First-principles data

In-Ga-Zn oxide (amorphous, 2:1:1 metal atomic ratio), O atom (bonded to 1 In, 1 Ga and 1 Zn; 3.13 Å from the defect) at interstitial H (charge -1; as a hydroxyl; nearest metals Zn at 2.5 Å, Ga at 2.8 Å, In at 2.8 Å, In at 3.0 Å and In at 3.0 Å) by LAK on r2SCAN geometries (remark: such values missed their lab check; a learned potential made the glass; it may ionize in a larger cell; metals trap two of the electrons, and in HSE06 such forms are almost never as stable as charge +1) → ¹⁷O NMR quadrupolar coupling parameter C_Q 3.73 MHz
In-Ga-Zn oxide (amorphous, 4:1:1 metal atomic ratio), O atom (bonded to 3 In at 2.08 to 2.13 Å), no defects, quench #3 by LAK on r2SCAN geometries (remark: such values missed their lab check; a learned potential made the glass) → ¹⁷O NMR quadrupolar coupling parameter C_Q 4.97 MHz